First-principles data

[r²SCAN] Ti₂InS in R-3m, Zr-for-Ti substitution, 1-in-14 replacement: cell length a = 3.420 Å, unit-cell edge length c = 21.33 Å, average bond length at the dopant site (3 nearest neighbors) = 2.521 Å, change in average atomic volume = 1.300 %
[PBEsol] MgPdO₃ in R-3: θ_D from elastic constants = 552.9 K
[PBEsol+DMFT] Fe₂TlSe₂ in I4/mmm: largest persistent d-electron local moment in the paramagnet = 2.803 μB, max. instantaneous d moment = 2.936 μB
[MACE-MPA-0 (machine-learned potential)] CuGaSi₂O₆ in R3, neutral O monovacancy (next to 1 Cu and 2 Si), 40-atom supercell, elemental reference states: formation energy E_f = 4.47 eV